Simulation summary

Q: What does GGA-PBEsol give for a (10-10) slab of BaRh2In (≈12-Å-thick layer, indices in the ordered crystal's lattice basis)?
A: The E_vac − E_F is 3.2 eV.

Q: What does DFT-LDA give for the Ga2SnTe (110) surface (I-42d) (6.5 Å slab) (remark: doubtful)?
A: The E_vac − E_F is 4.6 eV.

Q: What does HSE give for the Ba2SrAg (100) surface (Pnma) (8.5 Å slab)?
A: The E_vac − E_F is 2.2 eV.

Task: estimate the DFT-LDA result for the Si2C (100) surface (I-4m2) (8.1 Å slab).
Answer: E_vac − E_F 4.8 eV

Task: estimate the HSE result for the YZrAs (100) surface (P4/nmm) (6.1 Å slab).
Answer: E_vac − E_F 3.6 eV

Q: What does HSE give for the (110) surface of NbV2Mo (P4/mmm) (4.3 Å film)?
A: The E_vac − E_F is 4.6 eV.

Q: What does r²SCAN give for the V5Sn (100) surface (Cmmm) (4.3 Å slab)?
A: The E_vac − E_F is 4.7 eV.

Task: estimate the r2SCAN+rVV10 result for the (010) surface of Pt6Ni5Si (Cmmm) (5.8 Å film).
Answer: E_vac − E_F 5.3 eV

Task: estimate the r2SCAN+SOC result for the SrZrPt2 (110) surface (P4/mmm) (4.8 Å slab).
Answer: E_vac − E_F 2.9 eV

Task: estimate the r²SCAN result for the RuNiGeSi (001) surface (P2_1) (9.3 Å slab).
Answer: E_vac − E_F 4.5 eV

Task: estimate the HSE result for the SnPtGe (110) surface (F-43m) (6.6 Å slab).
Answer: E_vac − E_F 4.6 eV

Task: estimate the HSE result for the Zr2CrZn (110) surface (P4/mmm) (6.9 Å slab).
Answer: E_vac − E_F 4.2 eV